Crystal; Case; Theory; Remark; Result
amorphous multicomponent oxide with In, Ga and Zn cations in a mole ratio of 1:4:1; Ga atom (bonded to 4 O at 1.82 to 1.88 Å) (the 2nd highest in coupling of 3 such), defect-free, quenched sample 3; LAK on r²SCAN geometries; "such values missed their lab check; a learned potential made the glass"; C_Q (e²qQ/h) of ⁷¹Ga 19.9 MHz
beta-silicon nitride; hydrogen interstitial defect next to a silicon antisite on the nitrogen site, on the N site with 3 Si neighbours at a mean 1.73 Å, net spin 0 μB at charge +2 and 1 μB at charge +1, in a metastable form at charge +1; DFT-r2SCAN; "one charge is never the lowest (negative U); the pair isn't bound at some charges; this method missed its lab check"; "(2+/+) thermodynamic transition level above the valence band edge 2.22 eV; (2+/+) thermodynamic transition level below the conduction band edge 2.77 eV"